First-principles data

- monoclinic zirconia, pair made of substitutional carbon on the oxygen site and substitutional tantalum on the zirconium site, charge 0, spin 1/2, on the O site with 4 Zr at a mean 2.21 Å, about C1 symmetry, nucleus: Zr with 6 O at 2.04 to 2.31 Å and 1 C at 2.25 Å, 2.25 Å from the atom with the most spin: r2SCAN on HSE06 geometries (remark: hardly checked against measurements for such a metal; this charge is never the stable one; the isotropic part is numerically unsure by about 3 MHz; the isotropic part lacks core polarization; in a test radical the isotropic part was over 25% off the all-electron value) isotropic component of the ⁹¹Zr hyperfine tensor -23.5 MHz
- corundum (alumina), substitutional silver on the aluminum site, M_tot = 1 μ_B at q = +1, M_tot = 2 μ_B at q = 0: HSE06 (remark: such values missed their lab check) spectral width of the emission at T = 0 K (e⁻ capture, initial q = +1) 0.72 eV
- Al3GaP4 (space group #215), substitutional hafnium on the gallium site, ordered alloy: r2SCAN unpaired-spin count for q = +1 0.0, unpaired-spin count for q = 0 1
- HfZrO4 (HZO) (space group #7), substitutional germanium on the hafnium site, M_tot = 1 μ_B at q = +1, M_tot = 0 μ_B at q = 0: HSE06 (remark: from an extrapolated curve; such barriers missed their lab check, and real ones can be far lower) nonradiative electron capture barrier in the Marcus approximation, charge state +1 before capture 2.36 eV
- Zn2SnO4 (P4122) doped with Ga on 3.12% of the Zn sites (7.7×10²⁰ cm⁻³), periodic neutral impurity centers of point group 2, first coordination shell of 6 O, pristine r2SCAN lattice vectors, non-SOC calculation: r2SCAN (remark: the same calculation in HSE06 missed its lab check; another form is close in energy, and other methods may prefer it) theoretical ΔEg on doping (host-like band edges) -0.050 eV
- polar orthorhombic (Pca21) HfO2 with Y on 3.12% of the cation sites and P on 3.12% of the cation sites, unstressed, one Hf30YPO64 SQS, uniform polarization inversion, SA-type oxygen displacement across the cation planes, Pbcm structure on the path: HSE06 on r2SCAN+rVV10 geometries theoretical bandgap (at the transition state) 5.47 eV
- SiH2I2 adsorbed on a silicon-terminated Mo3Si(110) slab precovered with 5.9 iodine atoms per nm², surface cell area 1.35 nm²: rev-vdW-DF2 I–Si bond length in the adsorbate 2.46 Å, Si–H bond length in the adsorbate 1.49 Å
- an O vacancy near the interface of amorphous ZrO2 on amorphous SiO2, 1.4 Å into the amorphous SiO2 from interface 2, at a site bonded to 2 Si + 1 Zr: TASK (remark: one site in one model; a metastable level in HSE06; the same calculation in HSE06 missed its lab check) +2/+1 trap level above the valence band edge of amorphous ZrO2 3.45 eV, +1/0 trap level above the valence band edge of amorphous ZrO2 2.80 eV
- fifth transition state in the aqueous cleavage of the Si-N bond of Si(OSiH3)(NH2)2-NHSiH3 (a cluster model of silicon oxynitride) by two HF, 3 further explicit waters, etchant at 1 mol/L, its parts already together, associative path; at this point: 2 H transfers: B3LYP-D4/C-PCM r(Si–N_leaving) 1.880 Å, magnitude of the imaginary wavenumber 1012 cm-1
- one F atom on free-standing graphene with a trivacancy: rev-vdW-DF2 on r2SCAN+rVV10 geometries (remark: r2SCAN+rVV10 missed the one such barrier measured; only between two bound sites, not for getting free; leaving the opening costs more; partly strain, at r2SCAN+rVV10's lattice constant) activation energy for crossing the sheet from the site where it lands 0.18 eV
- a shorted capacitor of wurtzite AlN (0001) between Ru(0001) electrodes, 8 cation planes thick, hcp Ru strained to fit the film, abrupt single-domain model, with 1/3 H added for each outermost cation at its top interface, polarized toward the top interface: TASK on r2SCAN+rVV10 geometries (remark: not checked against measurements; sensitive to the k-mesh in the reference capacitor) ΔΦBn (top interface, vs. stoichiometric interface) -0.08 eV
- AlOs (space group #221), substitutional nickel on the osmium site, chemical-potential range limited by precipitation of the pure elements or by vacancies forming spontaneously, without other compounds as competing phases: optB86b-vdW on r2SCAN geometries (remark: not checked against measurements) dissolution energy of Ni from bulk Ni (Os-rich) -0.56 eV, dissolution energy of Ni from bulk Ni (Al-rich) -1.30 eV
- cyclo[C(CH2O)CHCHCHCH](ads) + O(ads) → cyclo[C(CHO)CHCHCHCH](ads) + OH(ads) on Ir(100): harmonic transition-state theory on RPBE//rev-vdW-DF2 log10 of the forward rate coefficient in s⁻¹ per surface site at 200 °C, for unit coverages of the reactants 1.6, log10 of the forward rate coefficient in s⁻¹ per surface site at 300 °C, for unit coverages of the reactants 3.7, log10 of the forward rate coefficient in s⁻¹ per surface site at 400 °C, for unit coverages of the reactants 5.1, log10(k_rev/s⁻¹) at 300 °C, per site at unit coverages 1.7
- gaseous ZnCl(hfac), name: chloro(hexafluoroacetylacetonato)zinc: binary-encounter-Bethe (BEB) theory on G0W0 levels//ωB97X-D3(BJ) (remark: not checked against measurements) E(σ_max) for electron-impact ionization 106 eV
- bare Ta(110) surface, O atom (in C5MoO5; bonded to C; one of 2 alike) of the adsorbed product of the step Mo(CO)6 → Mo(CO)5* + CO*, θ = 0.81 nm⁻²: PBEsol ΔSCF on r2SCAN+rVV10 geometries (remark: not checked against measurements; the product may have lower forms; a charge-transfer final state, so the main line may lie higher) core-level shift (CLS) of O 1s, after addition of the surface's pre-adsorption work function, with respect to O bound to C in the free hexacarbonylmolybdenum(0) molecule -2.59 eV
- solid Gd(C13H23)3 (C13H23 has SMILES C=C(C=C([CH2-])C(C)(C)C)C(C)(C)C), hypothetical molecular crystal, P-1, primitive cell containing 2 f.u., structure prototype: the Nd analog: rev-vdW-DF2 mean Gd–C bond distance 2.792 Å, closest intermolecular H···H contact 2.22 Å, nearest C–H distance between neighboring molecules 2.84 Å, closest intermolecular C···C contact 3.61 Å
- wurtzite AlN (space group P63mc), Mo on Al's site, net spin 1 μB at charge +2 and 2 μB at charge +1: DD-r2SCAN (remark: from an extrapolated curve; such barriers missed their lab check, and real ones can be far lower) classical barrier to hole trapping by the defect in charge state +1, from configuration-coordinate curves 0.42 eV
- zinc-blende SiGe (space group F-43m), Ir on Si's site, an ordered alloy, charge 0, spin 1/2, about C3v symmetry, nucleus: Si with 4 Ge at 2.40 Å, 7.93 Å from the atom with the most spin, mean of 3 alike: PBEsol on HSE06 geometries Voronoi spin population of the atom 0.010 electrons
- a-InGaZnO (In:Ga:Zn = 2:3:1), O atom (bonded to 2 In and 2 Ga; 3.72 Å from the defect) at an O vacancy (charge 0; the missing O was bonded to 1 In and 2 Ga; nearest metals Ga at 1.6 Å, Ga at 1.6 Å, In at 2.3 Å, Ga at 3.5 Å and Ga at 3.8 Å): LAK on r2SCAN geometries (remark: such values missed their lab check; a learned potential made the glass) electric quadrupole coupling constant C_Q of the O-17 nucleus 2.55 MHz
- hydroxylated bixbyite In2O3(111) surface with 3.4 bridging OH groups per nm², surface In atom (bonded to 5 O; 1.3 Å below the adsorbate-free surface's top heavy atom) beside reacted SiMe3Cl (split into C3H9Si (on O) and Cl (on In)), θ = 0.56 nm⁻²: PBEsol ΔSCF on r2SCAN+rVV10 geometries (remark: its lab check passed, but had no case like this; its calibration, in a metal, may not carry over; other products may be lower) In 3d5/2 BE (vs. E_vac of the adsorbate-free surface, one-point calibration to experiment) 448.43 eV
- AsIn4P3 (space group #215), platinum in an interstitial position, ordered alloy: G0W0 from r2SCAN + r2SCAN+rVV10 relaxation energies (remark: a lower state may be missing; spin-orbit coupling matters here, and is left out; less sure for a partly filled d or f shell; not converged with the cell's size; not checked against measurements) trap level Et − Ev (+/0) 0.35 eV
- anatase (titanium dioxide), substitutional chromium on the titanium site, charge +1, spin 1/2, about Cs symmetry, nucleus: Cr with 6 O at 1.63 to 2.07 Å, part of the defect and with the most spin: HSE06 Voronoi spin population of the atom 1.177 electrons, s-orbital spin population in the atom's PAW sphere 0.009 electrons, local p-channel spin population (PAW-sphere projection) 0.014 electrons, d-projected spin magnetization within the atom's PAW sphere 1.169 electrons
- GeS2 in non-crystalline form, reaction Ge-S + H2S → Ge-SH + H-S of one molecule with one Ge-S bond, for one representative 2.26 Å Ge–S bond, attacked Ge coordinated by 4 S, leaving S by 2 Ge, Ge–S–Ge angle 82°: transition-state theory on r2SCAN+rVV10 (remark: not checked against measurements; a learned potential made the glass; no tunnelling or back reaction) log10(A/s⁻¹) at 900 °C (ZPE term included in A) 12.7
- TiSi2(111) surface reaction SiH3Cl* → SiH2Cl* + H* (C54 structure, Si-terminated slab, 5.9 at./nm² of preadsorbed I), surface cell area 1.36 nm²: optB88-vdW//rev-vdW-DF2 (remark: not checked against measurements; the surface itself rearranges; the layer has a lower arrangement that the search missed) reaction energy for separately adsorbed reactants and products 0.18 eV
- short-circuited Ag/KNbO3/Ag heterostructure (tetragonal P4mm film, all layers (001)-oriented), 17 cation planes thick, ending in NbO2, fcc Ag strained to fit the film, started as one domain, polarity named as it started: RPBE on r2SCAN+rVV10 geometries (remark: the same calculation in HSE06 missed its lab check; the film split into two opposed domains, so its polarization and field are only means; sensitive to the k-mesh; carriers spilled into the film in r2SCAN+rVV10, so barriers and fields reflect a pinned band edge, not the interface; rough, as the potential in the film isn't linear) electron injection barrier at the electrode from which the polarization points away -0.49 eV, electron barrier Φe at the interface with positive bound polarization charge -0.45 eV, hole injection barrier at the electrode from which the polarization points away 2.09 eV, hole Schottky barrier height with polarization pointing toward the interface 2.05 eV
- magnesium aluminate spinel, substitutional vanadium on the magnesium site: r2SCAN unpaired-spin count for q = +3 0.0, unpaired-spin count for q = +2 1, unpaired-spin count for q = +1 2, unpaired-spin count for q = 0 3, unpaired-spin count for q = -1 4, μ_V in the PAW sphere at defect charge state q = +2 0.96 μB
- reaction Rh(MeCp)(chd)* → Rh(cyclo[CH2CHCHCHCHCH])(MeCp)* + H* on Rh(211) precovered with 1.7 (MeCp) per nm², 1.78 nm² cell, chd: 1,3-cyclohexadiene: harmonic transition-state theory on rev-vdW-DF2 (remark: this method missed its lab check on clean surfaces' barriers; the layer has a lower arrangement that the search missed; the barrier may be too high, as the path starts above the reactants' lowest state; the saddle has no imaginary mode on a rigid slab; DFT didn't follow the whole path; may be too fast, as any rise to the separated fragments isn't counted) log10 γ (reaction probability per gas-phase collision with the surface, no blocking by the layer, 300 °C) 0.0
- amorphous In-Zn oxide (In:Zn = 5:1), In atom (bonded to 5 O; 3.08 Å from the defect) at an O vacancy holding one H (charge -1; as H on metal; the missing O was bonded to 3 In; nearest metals In at 1.8 Å, In at 2.1 Å, In at 2.4 Å, In at 3.4 Å and In at 3.6 Å): LAK on r2SCAN geometries (remark: such values missed their lab check, which had only other elements; a learned potential made the glass; it may ionize in a larger cell; metals trap two of the electrons, and in HSE06 such forms are almost never as stable as charge +1) quadrupole coupling constant C_Q of ¹¹⁵In -155 MHz
- monoclinic hafnium oxide, pair made of substitutional tantalum on the hafnium site and substitutional yttrium on the hafnium site, charge -1, spin 1/2, about C1 symmetry, nucleus: Hf with 7 O at 2.04 to 2.24 Å, 3.41 Å from the atom with the most spin: r2SCAN on HSE06 geometries (remark: hardly checked against measurements for such a metal; the isotropic part lacks core polarization) A_iso(¹⁷⁷Hf) 20.5 MHz, ¹⁷⁷Hf dipolar HFC A_dip (A∥ = A_iso + 2A_dip) -0.31 MHz
- α-cristobalite SiO2(101) surface with 4.9 single silanol groups per nm², band of the Si-O stretch of O bonded to Mo and Si (mixed with the symmetric Mo-O stretch of O bonded to Mo; Mo-O stretch of O bonded to Mo and Si; one mode per cell) at the reacting site after the step O-SiMe3* + MoO2Cl2 → O-MoO2Cl* + SiMe3Cl (earlier: SiMe3(NMe2) binds at O-H and loses NMe2 as HNMe2), cell area 1.6 nm²: rev-vdW-DF2 (remark: such values missed their lab check in r2SCAN+rVV10; the product may have lower forms) ν̃_harm 1023 cm-1
- o-Hf0.5Zr0.5O2 (Pca2₁, polar), (011) layer biaxially strained by 0%, one Hf16Zr16O64 quasirandom cell, no configurational averaging: r2SCAN+rVV10 mean displacement of the anions along the polar axis from the cubic fluorite positions 0.287 Å
- β-Si3N4(0001) with 6.0 NH2 and 6.0 NH per nm², band of the twist of NH2 bonded to Hf and Si (mixed with the rock of NH2 bonded to Hf and Si; the lower in wavenumber of 2 such; one mode per cell) at the reacting site before the step N-HfCl(NH2)2* + NH3 → N-Hf(NH2)3* + HCl (earlier: HfCl4 binds at N-H and loses Cl as HCl, then NH3 replaces the grafted group's Cl with NH2, releasing HCl (twice)), 1.5 nm² cell: rev-vdW-DF2 (remark: not checked against measurements) surface-normal component of the infrared intensity per cell 0.0 km/mol